- FeCoSi (Pnma), +1.2% biaxial strain in the (010) plane: N12 net magnetization 0.55 μB/atom
- Pd6CuIn2 (C2/m, monoclinic): DFT (PBEsol) average DOS within approximately ±0.2 eV of the Fermi level 0.403 states/eV per atom
- ordered Ba0.5Sr0.5Co2O4 (P-3, trigonal): BLYP net magnetization 0.00 μB/atom
- Hf5FeZn4 (P4/mmm, tetragonal): r2SCAN meta-GGA (remark: without LO-TO splitting) top zone-centre optical mode 203 cm-1
- Cd2Mg4S5Se (P3m1, trigonal), +1.5% shear strain between [11-20] and [0001]: PET-MAD-S 1.6 (machine-learned potential) energy difference ΔE with respect to the unstrained lattice 0.340 meV per atom, shear stress σs 0.270 GPa
- nickel titanium oxide (R32, rhombohedral), -4.5% biaxial strain in the (0001) plane: HSE06 hybrid DFT (remark: not the ground state) computed band-gap energy 2.75 eV
- Rh3MnAs4 (Pm, monoclinic): MS-PBEl net magnetization 0.25 μB/atom
- CeTeF (P4/nmm): SevenNet-l3i5 (machine-learned potential) K0 49 GPa
- Rb2SiH6 (Fm-3m, cubic), -2% biaxial strain in the (111) plane: r²SCAN0 computed band-gap energy 4.20 eV
- Cr2S2ClI (Pmm2): rev-vdW-DF2 crystallographic density Dx 4.064 g cm⁻³, average nearest-neighbor distance 2.436 Å, lattice parameter a 3.554 Å, length of lattice vector b 4.701 Å, lattice constant c 8.084 Å, average of the 4 shortest interatomic distances from the S site 2.388 Å
- CoRuAg14 (Cmmm, orthorhombic): r2SCAN meta-GGA computed band-gap energy 0.00 eV
- 3R-calcium digermanide: HSE06 hybrid DFT average DOS within approximately ±0.2 eV of the Fermi level 0.130 states/eV per atom
- V2MoGe2 (P4/mbm), -1% biaxial strain in the (110) plane: DFT (PBEsol) average DOS within approximately ±0.2 eV of the Fermi level 0.940 states/eV per atom, energy difference ΔE with respect to the unstrained lattice 2.810 meV per atom, mean biaxial stress (tension positive) -3.022 GPa
- Ac2SeTeH2 (P-3m1, trigonal): DFT (PBEsol) formation energy -1.41 eV atom⁻¹
- ordered YGa0.5Al0.5N2 (C2/m, monoclinic), -0.5% uniaxial strain along [010]: HSE06 hybrid DFT lattice parameter a 10.39 Å, length of lattice vector b 3.220 Å, lattice constant c 5.613 Å, crystallographic density Dx 5.937 g cm⁻³, average nearest-neighbor distance 2.210 Å, shortest bond length from N to its first coordination sphere 2.159 Å
- TiZn2Al5 (C2/m), +2% biaxial strain in the (010) plane, other dimensions held: HSEsol average DOS within approximately ±0.2 eV of the Fermi level 0.247 states/eV per atom, energy difference ΔE with respect to the unstrained lattice 8.239 meV per atom, mean biaxial stress (tension positive) 4.035 GPa
- ordered InTa0.5Nb0.5O4 (P2, monoclinic), +2.4% biaxial strain in the (010) plane: PET-MAD-S 1.6 (machine-learned potential) atomic volume 12.3 Å^3/atom
- Ba3Mg6Pt3Ag2Au (Fmm2, orthorhombic), +3% biaxial strain in the (010) plane, other dimensions held: HSE06 hybrid DFT (remark: doubtful: the average over energy may be far from the value at the Fermi level itself, and can even change the other way) average DOS within approximately ±0.4 eV of the Fermi level 0.378 states/eV per atom
- NaIBr2 (R-3m, rhombohedral): DFT (PBEsol) lowest optical phonon frequency at Γ (imaginary shown as negative) 54.39 cm-1
- Sn2ZrS4Te2 (P-3m1, trigonal), at 6 GPa: DFT-LDA atomic volume 21.3 Å^3/atom
- TiV4W (F-43m): HSE06 hybrid DFT average DOS within approximately ±0.2 eV of the Fermi level 1.290 states/eV per atom
- Ba2Ag2S2Se (C2/m): r²SCAN+D3(BJ) (remark: doubtful: it includes the strain energy of another functional's geometry) formation energy -1.43 eV atom⁻¹
- Li2LaYS4 (I-4m2): SCAN atomic volume 22.3 Å^3/atom
- Sr3Ca3Si10 (C2): r2SCAN meta-GGA average DOS within approximately ±0.4 eV of the Fermi level 0.339 states/eV per atom